Relaxed structures from a DFT study of the aqueous equilibrium [Ru(C2H7NO)(H2O)4]²⁺ + C2H7NO ⇌ [Ru(C2H7NO)2(H2O)2]²⁺ + 2 H2O; ligand, in any protonation state: ethanolamine

They can include metastable forms and fragments. Learned potentials proposed many of the starting structures.

A dissolved species (4 C, 20 H, 2 N, 5 O and 1 Ru atoms, charge +2, singlet), relaxed in B3LYP-D4 in a continuum of water:
32
pbc="F F F"
Ru 0.215 -0.579 -0.417
N -0.311 1.076 0.791
C -1.682 1.651 0.778
C -2.002 2.483 -0.448
O -2.087 1.673 -1.635
H -0.116 0.806 1.76
H 0.349 1.84 0.608
H -2.406 0.831 0.889
H -1.8 2.319 1.647
H -2.968 2.983 -0.282
H -1.23 3.259 -0.593
N 2.213 -0.361 0.194
C 2.367 -0.904 1.57
C 1.537 -2.166 1.699
O 0.174 -1.898 1.275
H 2.563 0.601 0.171
H 2.82 -0.886 -0.444
H 3.422 -1.123 1.801
H 2.01 -0.143 2.28
H 1.529 -2.542 2.731
H 1.909 -2.956 1.03
O 0.356 0.675 -2.153
O -1.843 -0.979 -1.078
O 0.842 -2.281 -1.648
H -2.231 -0.118 -1.354
H 0.213 -3.021 -1.628
H -0.487 1.192 -2.182
H -2.589 2.148 -2.316
H 0.924 -2.051 -2.588
H -2.424 -1.311 -0.376
H -0.335 -1.551 2.026
H 1.069 1.331 -2.107

A dissolved species (4 C, 22 H, 2 N, 6 O and 1 Ru atoms, charge +2, singlet), relaxed in B3LYP-D4 in a continuum of water:
35
pbc="F F F"
Ru -0.759 0.195 -0.029
N -0.352 -1.437 1.251
C -0.235 -1.256 2.722
C 1.029 -0.547 3.175
O 1.016 0.855 2.848
H -1.09 -2.131 1.097
H 0.504 -1.902 0.928
H -0.227 -2.246 3.206
H -1.126 -0.72 3.08
H 1.107 -0.66 4.267
H 1.915 -1.02 2.716
N -0.345 -1.039 -1.702
C 0.95 -0.938 -2.426
C 1.093 0.295 -3.298
O 1.216 1.502 -2.523
H -0.445 -2.017 -1.412
H -1.098 -0.907 -2.387
H 1.765 -0.99 -1.692
H 1.053 -1.805 -3.099
H 0.225 0.382 -3.975
H 1.997 0.17 -3.914
O -2.843 -0.336 -0.189
O -1.274 1.522 1.637
O -1.137 1.912 -1.328
O 1.3 0.723 0.134
H 1.475 1.113 1.015
H -0.329 1.953 -1.9
H -3.376 0.008 0.547
H -1.356 2.44 1.333
H -0.5 1.509 2.249
H 1.589 1.336 3.464
H 1.579 2.202 -3.087
H -3.022 -1.29 -0.202
H -1.885 1.794 -1.934
H 1.585 1.331 -0.573

A dissolved species (4 C, 18 H, 2 N, 4 O and 1 Ru atoms, charge +2, singlet), relaxed in B3LYP-D4 in a continuum of water:
29
pbc="F F F"
Ru 0.392 -0.309 0.267
N -0.987 -0.362 1.843
C -2.359 -0.381 1.274
C -2.392 -1.319 0.088
O -1.352 -0.879 -0.825
H -0.905 0.421 2.498
H -0.841 -1.207 2.406
H -3.103 -0.7 2.02
H -2.607 0.642 0.953
H -2.182 -2.356 0.397
H -3.364 -1.279 -0.424
N 0.012 1.673 -0.28
C 1.082 2.138 -1.2
C 1.397 1.045 -2.198
O 1.744 -0.137 -1.436
H -0.895 1.733 -0.754
H -0.05 2.317 0.514
H 0.783 3.053 -1.735
H 1.973 2.364 -0.597
H 2.244 1.331 -2.838
H 0.521 0.822 -2.829
O 2.081 0.248 1.47
O 0.839 -2.404 0.762
H 0.899 -2.99 -0.009
H 2.861 0.464 0.931
H 1.797 -0.904 -2.027
H 1.935 1.032 2.025
H 1.689 -2.507 1.22
H -1.215 -1.548 -1.514

A dissolved species (4 C, 22 H, 2 N, 6 O and 1 Ru atoms, charge +2, singlet), relaxed in B3LYP-D4 in a continuum of water:
35
pbc="F F F"
Ru -0.751 0.163 -0.012
N -0.353 -1.46 1.281
C -0.248 -1.272 2.752
C 1.009 -0.554 3.211
O 0.989 0.847 2.879
H -1.097 -2.147 1.122
H 0.502 -1.933 0.968
H -0.239 -2.26 3.24
H -1.144 -0.739 3.101
H 1.08 -0.663 4.304
H 1.9 -1.023 2.759
N -0.311 -1.081 -1.672
C 0.989 -0.972 -2.386
C 1.127 0.257 -3.266
O 1.234 1.47 -2.497
H -0.403 -2.057 -1.374
H -1.059 -0.965 -2.366
H 1.799 -1.01 -1.646
H 1.105 -1.842 -3.053
H 0.262 0.333 -3.948
H 2.035 0.137 -3.875
O -2.817 -0.456 -0.122
O -1.292 1.495 1.641
O -1.129 1.87 -1.324
O 1.302 0.707 0.168
H 1.464 1.1 1.05
H -0.316 1.913 -1.889
H -3.201 -0.43 -1.014
H -1.377 2.411 1.331
H -0.525 1.489 2.261
H 1.555 1.333 3.496
H 1.594 2.17 -3.063
H -3.402 0.102 0.417
H -1.872 1.752 -1.937
H 1.588 1.317 -0.536

A dissolved species with 12 outer waters (4 C, 42 H, 2 N, 16 O and 1 Ru atoms, charge +2, singlet), relaxed in B3LYP-D4 in a continuum of water:
65
pbc="F F F"
Ru -0.484 0.734 0.279
N -1.588 0.498 2.05
C -3.033 0.494 1.709
C -3.239 -0.294 0.432
O -2.389 0.296 -0.57
H -1.407 1.219 2.754
H -1.349 -0.386 2.508
H -3.638 0.062 2.521
H -3.351 1.536 1.557
H -2.959 -1.352 0.576
H -4.289 -0.243 0.104
N -0.942 2.766 0.058
C -0.088 3.347 -1.008
C 0.014 2.374 -2.163
O 0.515 1.124 -1.644
H -1.928 2.881 -0.192
H -0.798 3.297 0.922
H -0.488 4.309 -1.365
H 0.91 3.526 -0.582
H 0.701 2.756 -2.934
H -0.975 2.2 -2.619
O 1.346 1.226 1.314
O 0.063 -1.39 0.438
H -0.435 -2.002 -0.168
H 2.122 1.241 0.709
H 0.412 0.415 -2.349
H 1.262 2.131 1.715
H 1.013 -1.529 0.204
H -2.398 -0.252 -1.403
O -2.304 -1.155 -2.784
H -1.439 -0.941 -3.222
H -2.993 -1.087 -3.46
O 0.23 -0.686 -3.518
H 0.582 -0.384 -4.39
H 0.716 -1.511 -3.271
O -0.253 -2.265 3.033
H 0.101 -3.165 3.211
H -0.119 -2.1 2.071
O 1.411 -2.93 -2.506
H 1.978 -2.585 -1.774
H 1.958 -3.552 -3.007
O 1.345 -0.138 3.758
H 0.792 -0.939 3.59
H 1.458 0.26 2.867
O -1.09 -3.147 -1.256
H -1.661 -2.588 -1.825
H -0.259 -3.242 -1.77
O 2.646 -1.744 -0.375
H 2.969 -0.823 -0.533
H 3.29 -2.163 0.215
O -0.215 1.944 4.567
H 0.349 1.145 4.393
H -0.059 2.18 5.493
O 0.721 3.523 2.553
H 0.39 3.063 3.367
H 1.416 4.124 2.859
O 3.055 0.909 -0.778
H 3.762 1.428 -1.189
H 2.224 1.093 -1.281
O 1.183 0.185 -5.933
H 1.922 0.808 -5.843
H 0.513 0.675 -6.436
O 0.725 -4.802 3.659
H 0.386 -5.503 3.079
H 1.69 -4.87 3.579

A dissolved species with 12 outer waters (4 C, 44 H, 2 N, 17 O and 1 Ru atoms, charge +2, singlet), relaxed in B3LYP-D4 in a continuum of water:
68
pbc="F F F"
Ru -0.039 -0.106 0.447
N -0.489 1.688 1.486
C -1.8 2.373 1.369
C -2.05 3.039 0.028
O -2.27 2.083 -1.018
H -0.375 1.466 2.479
H 0.247 2.384 1.3
H -2.6 1.653 1.59
H -1.855 3.169 2.131
H -2.942 3.677 0.125
H -1.195 3.686 -0.238
N 1.987 0.128 0.95
C 2.175 -0.219 2.382
C 1.336 -1.439 2.711
O -0.027 -1.223 2.28
H 2.347 1.071 0.783
H 2.567 -0.489 0.374
H 3.234 -0.418 2.613
H 1.848 0.639 2.987
H 1.346 -1.65 3.79
H 1.7 -2.325 2.171
O 0.091 0.95 -1.427
O -2.161 -0.446 -0.064
O 0.467 -1.996 -0.561
H -2.477 0.392 -0.472
H -0.338 -2.563 -0.569
H -0.755 1.461 -1.499
H -2.78 2.503 -1.756
H 0.613 -1.786 -1.516
H -2.719 -0.599 0.737
H -0.559 -0.774 3.001
H 0.832 1.613 -1.442
O 3.045 -2.92 -0.294
H 2.076 -2.74 -0.273
H 3.127 -3.878 -0.419
O 4.358 1.063 -1.525
H 4.095 0.165 -1.85
H 4.742 0.914 -0.648
O -2.049 -3.071 -0.972
H -1.794 -3.142 -1.923
H -2.271 -2.124 -0.836
O 2.179 2.626 -1.43
H 3.003 2.066 -1.476
H 2.233 3.243 -2.175
O -1.034 -3.104 -3.541
H -0.369 -2.381 -3.476
H -1.624 -2.843 -4.264
O -1.795 -3.354 1.871
H -1.061 -2.712 1.991
H -1.852 -3.474 0.903
O -3.677 3.269 -2.997
H -4.529 2.838 -3.165
H -3.219 3.248 -3.853
O -1.676 -0.052 3.971
H -1.722 -0.454 4.852
H -2.459 -0.402 3.482
O 3.53 -1.365 -2.477
H 3.436 -1.999 -1.719
H 4.143 -1.785 -3.1
O 0.85 -1.091 -3.118
H 0.575 -0.246 -2.692
H 1.83 -1.138 -3.027
O -3.44 -1.201 2.222
H -4.394 -1.36 2.274
H -3.009 -2.092 2.153
O 1.819 3.624 1.109
H 1.594 4.564 1.074
H 1.979 3.363 0.172

A dissolved species with 12 outer waters (4 C, 46 H, 2 N, 18 O and 1 Ru atoms, charge +2, singlet), relaxed in B3LYP-D4 in a continuum of water:
71
pbc="F F F"
Ru -0.794 -0.108 0.088
N -0.279 -1.669 1.419
C -0.292 -1.572 2.902
C 0.746 -0.629 3.489
O 0.255 0.713 3.535
H -0.911 -2.438 1.179
H 0.644 -2.022 1.151
H -0.101 -2.577 3.313
H -1.298 -1.27 3.23
H 0.975 -0.962 4.515
H 1.679 -0.676 2.904
N -0.224 -1.363 -1.542
C 1.083 -1.252 -2.239
C 1.198 -0.046 -3.153
O 1.138 1.182 -2.419
H -0.29 -2.334 -1.221
H -0.958 -1.283 -2.252
H 1.882 -1.243 -1.485
H 1.233 -2.146 -2.867
H 0.385 -0.062 -3.9
H 2.157 -0.107 -3.69
O -2.776 -0.95 -0.067
O -1.518 1.182 1.707
O -1.297 1.486 -1.371
O 1.184 0.749 0.193
H 1.212 1.63 0.657
H -0.484 1.547 -1.932
H -3.306 -0.76 0.748
H -1.537 2.119 1.406
H -0.845 1.125 2.443
H 0.986 1.357 3.669
H 1.734 1.881 -2.805
H -2.775 -1.939 -0.21
H -2.024 1.161 -1.951
H 1.369 0.977 -0.754
O 2.057 2.779 3.8
H 3.011 2.611 3.862
H 1.854 3.367 4.546
O -1.341 3.565 0.393
H -1.43 2.988 -0.402
H -1.994 4.275 0.303
O -3.839 -0.106 2.263
H -4.622 0.461 2.203
H -3.063 0.504 2.204
O -3.334 0.033 -2.515
H -4.215 0.405 -2.668
H -3.337 -0.305 -1.584
O 2.8 3.114 -3.15
H 2.897 3.564 -2.271
H 2.44 3.789 -3.746
O -2.704 -3.528 -0.737
H -1.779 -3.836 -0.623
H -2.785 -3.316 -1.697
O 1.294 3.229 1.167
H 0.364 3.519 1.041
H 1.485 3.217 2.13
O -0.014 -4.321 -0.561
H 0.262 -4.87 -1.309
H 0.826 -4.007 -0.144
O 3.263 -0.933 0.806
H 3.941 -0.739 0.141
H 2.521 -0.312 0.603
O 3.046 4.267 -0.686
H 3.939 4.162 -0.324
H 2.443 3.905 0.008
O 2.338 -3.49 0.593
H 2.49 -3.876 1.468
H 2.696 -2.567 0.651
O -2.906 -2.617 -3.359
H -3.636 -2.955 -3.899
H -3.122 -1.672 -3.193
